| compound | case | theory | result |
|---|---|---|---|
| arsenic–antimony neutral-atom pair in isolation | lowest-energy state found, separate α and β spatial orbitals | scalar-relativistic r²SCAN | expectation value of S² (1.3 Å apart) 0.00; expectation value of S² (1.4 Å apart) 0.00; expectation value of S² (1.5 Å apart) 0.00; expectation value of S² (1.6 Å apart) 0.00; expectation value of S² (1.8 Å apart) 0.00; expectation value of S² (2 Å apart) 0.00 |
| hydrogen–rubidium neutral-atom pair in isolation | lowest-energy state found, separate α and β spatial orbitals | scalar-relativistic r²SCAN | expectation value of S² (0.05 Å apart) 0.00; expectation value of S² (0.07 Å apart) 0.00; expectation value of S² (0.1 Å apart) 0.00; expectation value of S² (0.125 Å apart) 0.00; expectation value of S² (0.15 Å apart) 0.00; expectation value of S² (0.2 Å apart) 0.00 |
| phosphorus–lutetium neutral-atom pair in isolation | lowest-energy state found, separate α and β spatial orbitals | scalar-relativistic r²SCAN | expectation value of S² (0.25 Å apart) 2.06; expectation value of S² (0.3 Å apart) 2.07; expectation value of S² (0.35 Å apart) 2.04; expectation value of S² (0.4 Å apart) 2.00; expectation value of S² (0.45 Å apart) 2.00; expectation value of S² (0.5 Å apart) 2.01 |
| an isolated pair of neutral Sc and Sn atoms | lowest electronic state found, spin-unrestricted | scalar-relativistic r²SCAN | expectation value of S² (1.2 Å apart) 0.76; expectation value of S² (1.3 Å apart) 0.77; expectation value of S² (1.4 Å apart) 0.77; expectation value of S² (1.5 Å apart) 0.75; expectation value of S² (1.6 Å apart) 0.75; expectation value of S² (1.8 Å apart) 0.76 |